DFT results

β-Ga2O3 (C2/m), density: 18, kelvin: 300, masses: electron 0.26 hole 7.56 / py-sc-fermi / log10 of the free hole concentration in cm⁻³ at 300 K 2.7
Mg3ZnO4 (Pm-3m, cubic), density: 18, kelvin: 300, masses: electron 0.3 hole 6.54 / py-sc-fermi / log10 of the free hole concentration in cm⁻³ at 300 K 16.6